Formula & Symmetry & System & Method & Remark & Result \\
\hline
slab of hexagonal wurtzite GaN(0001) in contact on both sides with the (0001) surface of short-circuited titanium electrodes & - & 8 cation planes thick, hcp Ti strained to fit the film, single domain & PBEsol on r2SCAN+rVV10 geometries & the same calculation in r2SCAN+rVV10 missed its lab check; an electrode reconstructed; an interface reacted; carriers spilled into the film in r2SCAN+rVV10, so barriers and fields reflect a pinned band edge, not the interface; includes any change in the interface's bonding & change in the electron barrier on polarization switching (pointing away from the electrode minus toward it) -1.17 eV \\
unsupported 8-cation-layer (011) slab cleaved from ferroelectric o-HfO$_2$ (Pca21) & - & polarization along c, HF adsorbed on both sides, 1 per side per 37 Å² surface cell & r2SCAN+rVV10 & not checked against measurements; it may have no barrier to the lower form; only metastable & effective coordination number in cation layer 7 (counted from the polarization's positive face) 6.4; effective coordination number in cation layer 8 (counted from the polarization's positive face) 5.7 \\
non-crystalline SiO$_2$ with 4.1 surface OH groups per square nanometer & - & reaction O-H* + Ru(tmm)(CO)3 → O-Ru(CO)3(tmm·H)* (Ru(tmm)(CO)3 = tricarbonyl(trimethylenemethane)ruthenium) at a full inhibitor layer of 1,2,4-triazole (bound by triazole + OH* → C2H2N3* + H2O; 3.4 per nm²), surface cell area 1.45 nm², p = 10 Pa & transition-state theory on rev-vdW-DF2//r2SCAN+rVV10 & not checked against measurements; an unconfirmed saddle; one patch of a glass that a learned potential made; the product can fall back, so it assumes a further step that takes 1 s; the slab has a lower form; with estimated vibrations & log10 of the net rate per site in s⁻¹, ignoring competing reactions (150 °C) -36.7; log10 of the net rate per site in s⁻¹, ignoring competing reactions (250 °C) -32.4; log10 of the net rate per site in s⁻¹, ignoring competing reactions (350 °C) -29.5 \\
Pt & Fm$\bar{3}$m & free-standing [100] nanowire (d = 0.63 nm), 8 atoms in one repeat length & r2SCAN on rescaled PBEsol geometries & this method missed its lab check on elements' work functions & work function 5.24 eV \\
the reaction RhCl3* + Al* → RhCl2* + AlCl* on Al/Rh-terminated RhAl(110) & - & - & optB88-vdW//rev-vdW-DF2 & the same calculation in rev-vdW-DF2 missed its lab check; a lower minimum lies just before the saddle; no saddle was found on the path; the top lies below the separated reactants or products & energy of the proposed path's top above the separately adsorbed reactants -0.46 eV \\
iPrOH adsorbed on bare Co(0001) & - & coverage 1.19 per nm², intact & r2SCAN+rVV10 & - & net Bader charge on the adsorbate -0.01 e; work function change on adsorption -1.12 eV; magnitude of the adsorbate's Hirshfeld spin moment 0.03 μB \\
metathesis reaction SiH$_2$Cl$_2$ + SiH$_3$N(CH$_3$)$_2$ → SiHCl$_2$N(CH$_3$)$_2$ + SiH$_4$ in the gas phase & - & - & PW6B95-D3(BJ)//ωB97X-D3(BJ) & not checked against measurements & reaction enthalpy at 298 K -32.9 kJ/mol \\
amorphous form of In$_2$O$_3$ & - & O atom (bonded to 3 In; 3.54 Å from the defect) at an O vacancy (charge 0; the missing O was bonded to 4 In; nearest metals In at 1.6 Å, In at 1.8 Å, In at 2.2 Å, In at 2.5 Å and In at 3.6 Å) & HSE06 on r2SCAN geometries & such values missed their lab check; a learned potential made the glass & quadrupole coupling C_Q of ¹⁷O 4.68 MHz \\
gas-phase DI channel e⁻ + VO$_2$(OH) → 2e⁻ + VO(OH)⁺ + O & - & - & B2GP-PLYP-D3(BJ)//ωB97X-D3(BJ) & not checked against measurements & thermochemical threshold energy at 0 K 14.13 eV \\
H-terminated Si(001)-(2×1) except at the reaction site & - & reaction SiH2CH3* + H* → SiH2* + CH4(g) (elimination from an adsorbed fragment; the group's CH3 leaves with the other site's H) at the two atoms of one dimer (Si-SiH2CH3 and Si-H), 2.36 nm² simulation cell & r2SCAN+rVV10 & not checked against measurements; may be too high, as the path was followed without spin & activation barrier 2.87 eV \\
polar orthorhombic (Pca21) Hf0.5Zr0.5O2 with Ti on 6.25% of the cation sites & - & (111) film at -2% biaxial strain, one quasi-random Hf15Zr15Ti2O64 cell, single domain, axis 1 the long one and 3 along the polarization as counted from fluorite & r2SCAN+rVV10 & not checked against measurements & elastic constant C44 94 GPa; elastic constant C55 101 GPa; elastic constant C66 141 GPa \\
NF$_2$⁻ + CF$_3$ fragmentation channel in DEA to gaseous CF$_3$NF$_2$ & - & parent molecule: pentafluoromethylamine & ωB97M-V//ωB97X-D3(BJ) & not checked against measurements & thermochemical threshold energy at 0 K 1.65 eV \\